Simulation summary

Task: estimate the ωB97X-D3(BJ) result for gaseous ZrCl(NH2)⁻ (doublet, anion of: amidochlorozirconium).
Answer: d(Zr–Cl) 2.445 Å, d(Zr–N) 2.056 Å and ∠Cl–Zr–N 150 deg

Q: What does ωB97X-D3(BJ) give for gaseous ZrCl3(NHMe)⁺ (doublet, cation of: trichloro(methylamido)zirconium)?
A: The distance from the zirconium centre to a ligand chlorine atom is 2.280 Å, the d(Zr–N) is 2.230 Å, the min ∠Cl-Zr-Cl is 114 deg, the ∠(Cl–Zr–Cl)_max is 116 deg, the θ_min(Cl–Zr–N) is 101 deg and the widest angle at zirconium between Zr–Cl and Zr–N bonds is 105 deg.

Task: estimate the ωB97X-D3(BJ) result for the post-reaction complex of the ligand exchange ZrCl4 + Zn(C2H5)2 → Zr(C2H5)Cl3 + Zn(C2H5)Cl in the gas phase (singlet state).
Answer: length of the Zr–Cl bond that is cleaved in the reaction 2.60 Å, Zr–Cl Mayer BO (bond cleaved in the reaction) 0.57, length of the Zn–C bond that is cleaved in the reaction 4.87 Å, Zn–C Mayer BO (bond cleaved in the reaction) 0.00, Zr-C internuclear distance for the bond formed in going from reactants to products 2.17 Å and Mayer bond order for the zirconium–carbon bond established in the course of the reaction 1.04

Q: What does ωB97X-D3(BJ) give for gaseous ZrClI (name: chloroiodozirconium)?
A: The d(Zr–Cl) is 2.351 Å, the d(Zr–I) is 2.681 Å and the ∠Cl–Zr–I is 149 deg.